## interstitial N near the a-SiO$_{2}$/a-InGaZnO$_{4}$ interface, 1.8 Å into the amorphous InGaZnO4 from interface 2, bonded to 1 Ga + 2 O at charge +3, bonded to 1 In + 1 O + 1 Si + 1 Zn at charge -1
HSE06 hybrid DFT results
remark: one site in one model; this method missed its lab check
Fermi-contact term A$_{iso}$ for N-14, atom of highest spin density, q = +2: 47.7 MHz